Simulation summary

Crystal & Symmetry & System & Theory & Result \\
\hline
Pd8InB & P3m1, #156 & - & DFT-r2SCAN & cell volume per atom 14.7 Å3/atom \\
BaMn(SO4)2 & P321 & - & r2SCAN+U & density 3.69 g/cm³; E_hull (compound itself excluded from the hull) 18 meV per atom \\
Cs11TlBi4O12(12-32) & R3, #146 & - & DFT-r2SCAN & E_surf 0.26 J/m2 \\
Ni3Ga5GeSe12 & Cm, #8 & - & r2SCAN+rVV10 & formation energy -0.52 eV/atom \\
KY2CuS4 & Cmcm, #63 & neutral sulfur vacancy defect & DFT-r2SCAN & net moment change per monovacancy (ΔM_vac) 0.00 Bohr magnetons \\
MnCoNi3Pt4 & Cm, #8 & - & DFT-r2SCAN & cell volume per atom 13.4 Å3/atom \\
magnesium telluride(100) & F-43m, #216 & - & r2SCAN+rVV10 & E_surf 0.64 J/m2 \\
Zr10ON10 & R3m & - & DFT-r2SCAN & magnetic moment per atom 0.00 μ_B/atom \\